First-principles data

Crystal  System  Theory  Remark  Result
substrate-free Hf₀.₅Zr₀.₅O₂ film 3 cation layers thick, cut parallel to the (101) plane of the tetragonal P42/nmc crystal  indices in the a, b, c = 3.6, 3.6, 5.2 Å setting, Hf/Zr alternating plane by plane, adsorbate-free  r2SCAN+rVV10  the same calculation in HSE06 missed its lab check; it may have no barrier to the lower form; only metastable; the k-mesh can miss a band edge  IE from the bulk valence band edge (higher-E_vac face) 7.68 eV; depth of the bulk valence band maximum below the lower of the two surface vacuum levels 7.64 eV
gas-phase dipolar dissociation e⁻ + Mo(C₆H₆) → C₆H₆⁺ + Mo⁻ + e⁻  -  r2SCAN-D4//ωB97X-D3(BJ)  not checked against measurements  thermodynamic threshold (T = 0 K) 9.38 eV